Calculated properties

According to PBEsol ΔSCF on r2SCAN+rVV10 geometries, a surface Mo atom (bonded to 10 Mo, and to Si of the adsorbate; level with the adsorbate-free surface's top heavy atom; one of 2 alike) beside reacted SiH3 (split into SiH (on Mo) and 2 × H (on Mo)) on pristine molybdenum (110) substrate (coverage 0.89 per nm²) (remark: its lab check passed, but had no case like this; other products may be lower) has a Mo 3d5/2 binding energy (referenced to the Fermi level, calibrated to one measured line) of 227.60 eV and a ΔEB(Mo 3d5/2) relative to the substrate line of -0.30 eV.